DFT results

crystal; space group; functional; result
Ag1 S8 Sc5; F-43m, #216; DFT-r2SCAN; "first-order pressure coefficient of the electronic gap -25.8 meV/GPa; calculated dE_g/d ln V 1.96 eV; calculated direct-gap volume deformation potential a_V 1.96 eV; hydrostatic bulk modulus 76.1 GPa"
Cu5ZnO8; F-43m; DFT-r2SCAN; "first-order pressure coefficient of the electronic gap -1.3 meV/GPa; calculated dE_g/d ln V 0.24 eV; calculated direct-gap volume deformation potential a_V 0.13 eV; fractional change in magnetic moment per fractional change in volume 0.13; hydrostatic bulk modulus 187 GPa"